formula  symmetry  system  theory  remark  result
PtNb  Amm2  uniaxial strain ε = +0.5% along [001]  PBEsol  without LO-TO splitting  top zone-centre optical mode 221 1/cm
Ca6Se3O2  C2/m  +0.5% biaxial strain in the (001) plane  PBEsol  -  strain energy per atom 0.389 meV per atom; average in-plane stress (σ_xx + σ_yy)/2 (tensile > 0) 0.570 GPa
K2NiF4-type MgRb2F4  I4/mmm  uniaxial strain ε = +3% along [100]  HSE06+BSE  -  binding energy of the first direct exciton 1.560 eV; optical gap (lowest bright exciton) 6.979 eV; RI at 589 nm (incl. excitons) 1.501
HgMg3Te2Se2  Cmm2  -  r²SCAN  -  E_f -0.98 eV per atom